{"formula": "Ag2EuSi2", "sg": "I4/mmm", "xc": "r²SCAN", "worst-axis ρ_0λ [×10⁻¹⁶ Ω m²]": 20.4}